Computed values

compound	space group	case	theory	remark	result
BaSr3F8	Pm-3m	Ba vacancy, in the growth that favours it most	r²SCAN with HSE06 band edges	further charges may be stable	formation energy with Fermi level at valence band top (charge -1) 4.45 eV; formation energy with Fermi level at valence band top (charge -2) 7.68 eV
In<sub>2</sub>Se<sub>3</sub>	Cc, No. 9	Sm at the In position, site 4a at 0 0.08 0, in the growth that favours it most	r²SCAN+rVV10 with HSE06 band edges	-	formation energy with Fermi level at valence band top (charge 0) 1.60 eV; formation energy with Fermi level at valence band top (charge -1) 3.96 eV
tantalum vanadium oxide (TaVO5)	P21/c, No. 14	titanium at the tantalum position (Ti_Ta), 4e site at (0.44, 0.75, 0.8), most favorable growth conditions for the defect	r²SCAN with HSE06 band edges	-	formation energy with Fermi level at valence band top (charge +3) -0.76 eV; formation energy with Fermi level at valence band top (charge 0) 1.99 eV; formation energy with Fermi level at valence band top (charge -1) 2.81 eV
InN	F-43m	P on N's site, in equilibrium with the phases into which the crystal would decompose	r²SCAN with HSE06 band edges	-	formation energy with Fermi level at valence band top (charge +4) 3.03 eV; formation energy with Fermi level at valence band top (charge +3) 2.54 eV; formation energy with Fermi level at valence band top (charge +2) 2.59 eV; formation energy with Fermi level at valence band top (charge +1) 2.10 eV; formation energy with Fermi level at valence band top (charge 0) 2.06 eV
hafnium titanium sulfide (Hf2TiS6)	C2/m, No. 12	native hafnium interstitial (Hf_i), at the defect's most favorable μ limit	r²SCAN+rVV10 with HSE06 band edges	further charges may be stable	formation energy with Fermi level at valence band top (charge +4) -4.97 eV; formation energy with Fermi level at valence band top (charge +3) -3.75 eV; formation energy with Fermi level at valence band top (charge +2) -2.48 eV; formation energy with Fermi level at valence band top (charge +1) -1.19 eV; formation energy with Fermi level at valence band top (charge 0) 0.11 eV
germanium diselenide (GeSe2)	Fdd2, No. 43	bromine at the selenium position (Br_Se), 16b position, fractional coordinates 0.09, 0.23, 0.09, optimal growth conditions for forming the defect	r²SCAN+rVV10 with HSE06 band edges	-	formation energy with Fermi level at valence band top (charge +1) -0.18 eV; formation energy with Fermi level at valence band top (charge 0) 1.12 eV; formation energy with Fermi level at valence band top (charge -1) 2.61 eV
chalcopyrite-type zinc tin antimonide	-	native tin interstitial (Sn_i), at the defect's most favorable μ limit	r²SCAN+rVV10 with HSE06 band edges	further charges may be stable	formation energy with Fermi level at valence band top (charge +2) 1.85 eV; formation energy with Fermi level at valence band top (charge 0) 2.67 eV
BF13Sn5	P21/c, No. 14	hydrogen in an interstitial position (H_i), at the defect's most favorable μ limit	r²SCAN+rVV10 with HSE06 band edges	-	formation energy with Fermi level at valence band top (charge +1) -1.03 eV; formation energy with Fermi level at valence band top (charge 0) 2.43 eV; formation energy with Fermi level at valence band top (charge -1) 4.44 eV